r²SCAN run on monoclinic ZrO2, Tc_Zr, charge state +3 (remark: such values missed their lab check, which had only other elements) finished: initial-state Zr 3d BE shift vs. pristine bulk (one atom, 4.0 Å from defect center) = 0.71 eV